[MACE-MPA-0 (machine-learned potential)] PdCuSn6 intermetallic in R-3, no. 148 (remark: without LO-TO splitting): top zone-centre optical mode = 178 cm^-1
[SevenNet-0 (machine-learned potential)] In2Ge2Te7 in Fd-3m, no. 227 (remark: without LO-TO splitting): top zone-centre optical mode = 122 cm^-1
[EAM (force field)] FePtPd2 intermetallic in P3m1, no. 156 (remark: without LO-TO splitting): top zone-centre optical mode = 254 cm^-1
[PET-OMat-S (machine-learned potential)] Sn2Zn3S3Se2 in R3m, no. 160 (remark: without LO-TO splitting): top zone-centre optical mode = 303 cm^-1
[DFT (PBEsol)] 2H-aluminum phosphide, -2.25% biaxial strain in the (0001) plane (remark: without LO-TO splitting): top zone-centre optical mode = 452 cm^-1
[DFT (PBEsol)] Au8In3Sn in R3m (remark: without LO-TO splitting): top zone-centre optical mode = 212 cm^-1
[GFN1-xTB (tight binding)] zirconium tungsten molybdenum sulfide ZrWMo2S8 in P-6m2, no. 187 (remark: doubtful: it relaxed to a cell whose proportions differ from the given one's by over 8%; without LO-TO splitting): top zone-centre optical mode = 417 cm^-1
[PET-OMat-S (machine-learned potential)] Mo8Zn intermetallic in I4/mmm, no. 139 (remark: without LO-TO splitting): top zone-centre optical mode = 247 cm^-1
[DFT (PBEsol)] Ti2ZrO6 in P-3m1 (remark: without LO-TO splitting): top zone-centre optical mode = 625 cm^-1
[MACE-MPA-0 (machine-learned potential)] BaIrGeO6 in P312 (remark: without LO-TO splitting): top zone-centre optical mode = 645 cm^-1
[PET-OMat-S (machine-learned potential)] vanadium iron germanide V4Fe5Ge in P4/mmm, no. 123 (remark: without LO-TO splitting): top zone-centre optical mode = 310 cm^-1
[DFT (PBEsol)] VAu intermetallic in Pm-3m, no. 221 (remark: without LO-TO splitting): top zone-centre optical mode = 191 cm^-1
[r2SCAN+D3(BJ)] C14H14B2N2O12Pt in P-1, no. 2 (remark: without LO-TO splitting): top zone-centre optical mode = 3597 cm^-1
[r2SCAN+D3(BJ)] C11H6ClO3P in P-1, no. 2, at 1.5 GPa (remark: without LO-TO splitting): top zone-centre optical mode = 3285 cm^-1
[SevenNet-0 (machine-learned potential)] Ca8Te3SeF8 in C2/m, no. 12 (remark: without LO-TO splitting): top zone-centre optical mode = 306 cm^-1
[rVV10] C28H14Cl2N4 in P-1 (remark: without LO-TO splitting): top zone-centre optical mode = 3124 cm^-1